Computed values

A surface Al atom (bonded to 8 Al, and to Pt of the adsorbate; level with the adsorbate-free surface's top heavy atom) beside reacted Pt(MeCp)Me3 (split into C3H9Pt (on Al) and C6H7 (on Al)) on clean Al(111) surface (coverage 0.91 per nm²) was studied in r2SCAN ΔSCF on r2SCAN+rVV10 geometries (remark: its lab check passed, but had no case like this; other products may be lower), where its Al 2p3/2 core-level binding energy relative to E<sub>F</sub> (calibrated against one experimental peak) equals 72.79 eV, its Al 2p3/2 relative binding energy (substrate line set to zero) equals 0.14 eV, its Al 2p3/2 initial-state shift vs. the substrate line equals 0.18 eV and its relaxation contribution to the Al 2p3/2 chemical shift with respect to the substrate peak equals -0.04 eV.